Computed values

1. melt-quenched amorphous InGaZnO4 (quench rate 270 K/ps), O atom (bonded to 3 Zn; to 1 In and 3 Zn without the defect; 2.92 Å from the defect) at an O vacancy holding one H (charge -1; as H on metal; the missing O was bonded to 1 In and 3 Zn; nearest metals In at 1.6 Å, In at 1.8 Å, Zn at 2.0 Å, Zn at 3.6 Å and In at 3.9 Å): r2SCAN (remark: not checked against measurements; a learned potential made the glass; metals trap two of the electrons, and in HSE06 such forms are almost never as stable as charge +1; includes a lasting rearrangement of the glass; without the cell's charged background, about 0.2 eV higher per unit of positive charge; with the core hole its sign may differ) initial-state O 1s core-level binding energy shift relative to the O average in the defect-free film -0.59 eV, O 1s BE shift (initial state only, same atom, defective minus pristine) -0.82 eV